Computed values

formula	symmetry	method	DOS within ~0.2 eV of E_F [states/eV per atom]
IrPtNi3Al5	P4mm	BEEF-vdW	0.351
SnTi2Se6	P-31m	TPSS	0.317